Simulation summary

SrLaMgRuO6 [P21] / derived from displacements and Berry phases for the dielectric response (r²SCAN) / wavenumber of the lowest infrared-active vibration: 78 cm-1
Gd<sub>2</sub>W<sub>4</sub>O<sub>15</sub> (gadolinium tungsten oxide) [P2<sub>1</sub>/c, monoclinic] / derived from displacements and Berry phases for the dielectric response (r²SCAN+U+rVV10) / wavenumber of the lowest infrared-active vibration: 85 cm-1
MgMnTe<sub>2</sub> (magnesium manganese telluride) [I-42d, tetragonal] / derived from displacements and Berry phases for the dielectric response (r²SCAN) / wavenumber of the lowest infrared-active vibration: 183 cm-1
Fe<sub>9</sub>Ga<sub>2</sub>O<sub>12</sub> (iron gallium oxide) [P-1, triclinic] / derived from displacements and Berry phases for the dielectric response (r²SCAN+U) / wavenumber of the lowest infrared-active vibration: 128 cm-1
Li<sub>4</sub>CuNi<sub>3</sub>(PO<sub>4</sub>)<sub>4</sub> [Pm, monoclinic] / derived from displacements and Berry phases for the dielectric response (r²SCAN+U) / wavenumber of the lowest infrared-active vibration: 141 cm-1